We ran DFT (r2SCAN) on Sr2PdTeO6 [C2/m] (remark: without LO-TO splitting) and found that its highest Γ-point phonon frequency is 725 1/cm.

We ran DFT (r2SCAN) on LaCu2Ge2 [I4/mmm] (remark: without LO-TO splitting) and found that its highest Γ-point phonon frequency is 221 1/cm.

When Li2GaVO4 [I-4] is calculated with MACE-MPA-0 (machine-learned potential) (remark: without LO-TO splitting), the highest Γ-point phonon frequency is 680 1/cm.

We ran HISS on Ti2GeN [R-3m] (remark: without LO-TO splitting) and found that its highest Γ-point phonon frequency is 630 1/cm.

When ZrCuSiAs-type LaZnAsO is calculated with DFT (PBEsol) (remark: without LO-TO splitting), the highest Γ-point phonon frequency is 426 1/cm.

When SiSSe [C2/m] (2 GPa) is calculated with r2SCAN+D3(BJ) (remark: without LO-TO splitting), the highest Γ-point phonon frequency is 585 1/cm.

We ran DFT (PBEsol) on Ba2PtAu [Amm2] (remark: without LO-TO splitting) and found that its highest Γ-point phonon frequency is 109 1/cm.

When ScPdAg [Cmcm] (sheared by +4.5% between the [010] and [100] axes) is calculated with DFT (r2SCAN) (remark: without LO-TO splitting), the highest Γ-point phonon frequency is 243 1/cm.

We ran DFT (PBEsol) on MgLi2SiTe4 [I-42m] (uniaxially strained by -1% along [100]) (remark: without LO-TO splitting) and found that its highest Γ-point phonon frequency is 382 1/cm.

We ran DFT (PBEsol) on Sr4MgS5 [I4/mmm] (remark: without LO-TO splitting) and found that its highest Γ-point phonon frequency is 340 1/cm.

When Ac2Lu2Te5S [Cm] (-2.4% biaxial strain in the (010) plane) is calculated with BEEF-vdW (remark: without LO-TO splitting), the highest Γ-point phonon frequency is 204 1/cm.

We ran DFT (PBEsol) on CuNiP [F-43m] (remark: without LO-TO splitting) and found that its highest Γ-point phonon frequency is 338 1/cm.